Calculated properties

[DFT (PBEsol)] anticotunnite Cs₂Se, starting from the orthorhombic Pnma phase: energy relative to the Fdd2 phase = -63.47 meV atom⁻¹